| Compound | Space group | Case | Method | Remark | Result |
|---|---|---|---|---|---|
| monoclinic HfO2 | P2_1/c, #14 | substitutional Fe impurity at the Hf site, N↑ − N↓ equivalent to 6 μB at q = +2 and 5 μB at q = +1 | HSE06 hybrid DFT | the same atoms are lower as another defect; the spin is unsure; the host also self-traps holes; such energies were too low in their lab check | vertical hole photoionization energy of the defect in charge state +2 1.48 eV |
| beta-Si3N4 | - | substitutional Zr impurity at the Si site, N↑ − N↓ equivalent to 1 μB at q = -1 and 0 μB at q = -2 | HSE06 hybrid DFT | such energies were too low in their lab check | Franck-Condon photoionization energy for electron release from charge -2 2.19 eV; vertical luminescence energy for valence-band hole capture, initial defect charge -2 3.57 eV |
| low quartz (SiO2) | - | Fe in an interstitial position, spin magnetic moments of 3 and 2 μB in charge states -1 and -2, respectively, metastable in charge state -2 | HSE06 hybrid DFT | such energies were too low in their lab check | Franck-Condon photoionization energy for electron release from charge -2 1.97 eV; vertical luminescence energy for valence-band hole capture, initial defect charge -2 5.85 eV |